- rutile titanium dioxide, +1% biaxial strain in the (001) plane: PBEsol E(ε) − E(0) 2.256 meV atom⁻¹, half-trace of the in-plane stress tensor (compression negative) 3.544 GPa
- ordered Sn₀.₂₅Si₀.₇₅ in No. 156, +1.6% biaxial strain in the (0001) plane: r2SCAN E(ε) − E(0) 6.772 meV atom⁻¹, half-trace of the in-plane stress tensor (compression negative) 2.791 GPa